[DFT-r2SCAN] Ca2Cu4InSn3 (space group P-4m2), 119Sn Mössbauer spectrum: average Mössbauer isomer shift (IS) referenced to CaSnO₃ or SnO₂ = 1.81 mm/s
[DFT-r2SCAN] Cu2Zn8Al (space group C2/m): DOS at the Fermi level = 0.26 per eV per atom
[DFT-r2SCAN] orthorhombic B₇Gd₃Mn (space group Cmcm): occupation n_2p per B atom = 2.4, occupied B 2p band centre relative to E_F = -3.88 eV
[DFT-r2SCAN] SrCa3Al8 (space group R3m): second-order elastic constant C11 = 118 GPa, second-order elastic constant C12 = 28.1 GPa, second-order elastic constant C13 = 28.4 GPa, second-order elastic constant C33 = 117 GPa, second-order elastic constant C44 = 44.3 GPa, second-order elastic constant C14 = -0.2 GPa
[DFT-r2SCAN] tetragonal CaPRh₂Si (space group I4mm): Bader volume averaged over Ca sites = 12.4 Å³, Bader volume averaged over Rh sites = 18.2 Å³, Bader volume averaged over Si sites = 13.4 Å³, Bader volume averaged over P sites = 18.1 Å³
[DFT-r2SCAN] hexagonal AcNiZn (space group P6̄m2): formation enthalpy = -0.29 eV per atom
[r2SCAN+U] monoclinic AcMnO₆Te (space group Cc): energy above the ground-state hull = 0.0 meV atom⁻¹, crystal density = 6.57 g cm⁻³, formation energy with SOC = -2.287 eV per atom
[DFT-r2SCAN] tetragonal RhTa₂V (space group P4/mmm): ε_2^inter(3 eV) = 16, ε_2^inter(5 eV) = 13
[DFT-r2SCAN] cubic Cl₁₅NiZr₆ (space group Im3̄m) (remark: metallic, and in good metals electrons carry most of the heat): ratio of bulk modulus to shear modulus = 1.58, compressional wave velocity = 4.17 km s⁻¹, v_t = 2.44 km s⁻¹, v_m = 2.71 km s⁻¹, Debye temperature θ_D = 277 K, minimum phonon thermal conductivity = 0.60 W m-1 K-1
[r2SCAN+rVV10] monoclinic AgRb₂S₈U₃ (space group Cm): first-neighbor distance r(Ag–S) = 2.59 Å, first-neighbor distance r(U–S) = 2.65 Å, first-neighbor distance r(Rb–S) = 3.26 Å
[DFT-r2SCAN] tetragonal CuPt₃Sr₂Zn₄ (space group P4̄m2): occupation n_5d per Pt atom = 9.5, occupied Pt 5d band centre relative to E_F = -3.14 eV, occupation n_3d per Cu atom = 9.8, occupied Cu 3d band centre relative to E_F = -2.97 eV, occupation n_3d per Zn atom = 10, occupied Zn 3d band centre relative to E_F = -7.35 eV
[DFT-r2SCAN] Li5TlO4 (space group P42/nmc): average electron effective mass = 0.57 m0